Simulation summary

According to PBEsol on rescaled r2SCAN geometries, an isolated [110] wire in vacuum, 0.92 nm in diameter, of TaP (I41md) (wire stoichiometry Ta10P10, 20 atoms in the 1D unit cell, temperature 300 K, axial current flow) (remark: not checked against measurements) has a conductance in the ballistic limit of 3.14 G₀, a G_ballistic/A of 0.368 ×10¹⁵ S/m², a ballistic conductance per area normalized to the bulk value of 6.78 and a conductivity relative to bulk at the same constant relaxation time of 4.42. At the r2SCAN level, an O atom (bonded to 2 In and 1 Ga; 2.53 Å from the defect) at interstitial H (charge -1; as a hydroxyl; nearest metals Ga at 2.3 Å, Ga at 2.5 Å, In at 2.7 Å, In at 2.9 Å and Ga at 2.9 Å) in amorphous InGaZnO4 (cooled at 3 K/ps) (remark: such values missed their lab check; a learned potential made the glass; it may ionize in a larger cell; metals trap two of the electrons, and in HSE06 such forms are almost never as stable as charge +1; includes a lasting rearrangement of the glass) shows a ¹⁷O quadrupolar coupling constant C_Q of 5.02 MHz and an EFG asymmetry parameter η of 0.62.